First-principles data

| Formula | Case | Theory | Remark | Result |
|---|---|---|---|---|
| the reaction RuH(PF3)* → Ru(PF3)* + H* on Ru(0001) | - | optB88-vdW//rev-vdW-DF2 | this method puts whole depositions too far uphill; a bond is so stretched that an adsorbate may be little more than its pieces; a ligand is bound by another atom than usual | ΔE of reaction with adsorbates at infinite separation -0.16 eV |
| β-Si3N4(0001) with 6.0 OH and 6.0 NH per nm² | reaction N-H* + Hf(OtBu)4 → N-Hf(OtBu)3* + tBuOH (Hf(OtBu)4 = tetrakis(tert-butoxo)hafnium), 1.50 nm² cell | rev-vdW-DF2//r2SCAN+rVV10 | not checked against measurements; the slab has a lower form | ΔE_rxn (separated reactants → separated products) -0.04 eV |
| elementary step CH₃CHCHN(CH₂)CH₂* + * → CH₂CHCHN(CH₂)CH₂* + H* on NiSi₂(111) with Si termination | - | rev-vdW-DF2 | not checked against measurements | ΔE of reaction with adsorbates at infinite separation 0.62 eV |
| carbon-depositing step COH* → OH* + C* on mixed aluminum/nickel-terminated NiAl(110) | - | rev-vdW-DF2 | not checked against measurements | ΔE of reaction with adsorbates at infinite separation -0.91 eV |